DFT results

Q: What does optB88-vdW//rev-vdW-DF2 give for the reaction RhF2* → RhF* + F* on Rh(111) (remark: the same calculation in rev-vdW-DF2 missed its lab check; no saddle, as the path falls straight to the products)?
A: The energy of the proposed path's top above the adsorbed reactant is 0.46 eV.

Q: What does optB88-vdW//rev-vdW-DF2 give for the reaction Mo(PhEt)* → Mo* + PhEt* on Mo(111) (PhEt: ethylbenzene) (remark: the same calculation in rev-vdW-DF2 missed its lab check; no saddle, as the path falls straight to the products)?
A: The energy of the proposed path's top above the adsorbed reactant is 0.72 eV.